Simulation summary

Formula; Symmetry; System; Theory; Remark; Result; expt.
Rb₂AsCl₅; I4mm, No. 107; -; GGA-PBEsol; -; static ε_r 7.7; -
Nb7MoC4; P3m1; -; GGA-PBEsol; -; "polycrystalline longitudinal elastic wave velocity v_l 6.830 km/s; isotropic aggregate V_S 3.587 km/s; elastic-constant Debye temperature T_D 500.3 K"; -
InGa₄As₂P₃; R3m, No. 160; same cell size and shape as InAl₄As₂P₃; LDA; -; theoretical band gap 0.59 eV; -
Cd₆S₃SeTe₂; P3m1, No. 156; -; r2SCAN+rVV10; -; volume 28.6 A^3/atom; -
gallium sesquioxide; R3̄, No. 148; -; r2SCAN+D3(BJ)-ATM; -; "wavenumber of the lowest-lying optical phonon at the Brillouin zone centre (negative if imaginary) 135.6 cm-1; ⟨ε_∞⟩ 3.849; direction-averaged n(0) 1.962; extraordinary minus ordinary refractive index -0.089"; "Ga2O3 (C2/m): refractive index = 1.93; Ga2O3 (β, C2/m): electronic permittivity = 3.53"
MgTiAuPd; F-43m; -; PET-MAD-S 1.6 (machine-learned potential); -; "polycrystalline longitudinal elastic wave velocity v_l 3.955 km/s; isotropic aggregate V_S 1.887 km/s; elastic-constant Debye temperature T_D 248.5 K"; -
orthorhombic molybdenum nickel boride; -; -; r²SCAN; -; room-temperature resistivity 24.0 uOhm cm; resistivity = 41.5 μΩ cm
MnP-type WP; Pnma; -; PET-OMAD-S (machine-learned potential); without LO-TO splitting; maximum zone-center phonon frequency (no LO-TO splitting) 424 cm-1; -
rubidium magnesium cadmium fluoride Rb₂MgCdF₆; Fm3̄m, No. 225; +2.25% equibiaxial strain in (001); r²SCAN; -; "E(ε) − E(0) 6.411 meV/atom; average in-plane stress (tensile positive) 2.887 GPa"; -
TiO2; Pna21; -; HISS; -; wavenumber of the lowest-lying optical phonon at the Brillouin zone centre (negative if imaginary) 27.98 cm-1; -
Fe-Pt-Mn-Ni compound Fe₃Pt₆MnNi₂; C2/m, No. 12; -; GGA-PBEsol; not the ground state; "mixing enthalpy with respect to Cmmm FePt₂Ni and Cmmm FePt₂Mn -22.92 meV/atom; Poisson's ratio (Voigt–Reuss–Hill average) 0.307; polycrystalline longitudinal elastic wave velocity v_l 4.835 km/s; isotropic aggregate V_S 2.552 km/s; elastic-constant Debye temperature T_D 357.9 K"; -
potassium aluminum telluride KAlTe₂; C2, No. 5; -; HSE; -; theoretical band gap 2.96 eV; -
gadolinium gallium oxide GdGa₃O₆; C2/m, No. 12; -; GGA-PBEsol; -; bulk modulus 130 GPa; -
Au-In-Ga compound AuInGa₂; P4/mmm, No. 123; -; HSE; without LO-TO splitting; maximum zone-center phonon frequency (no LO-TO splitting) 133 cm-1; -
SrP; P-6m2; -; HSE; -; theoretical E_g^dir 1.806 eV; -
BaLaCu2Zn2; P-3m1; -; r2SCAN+SOC; -; electronic DOS in a window of about ±0.2 eV centered on the Fermi energy 0.646 states/eV per atom; -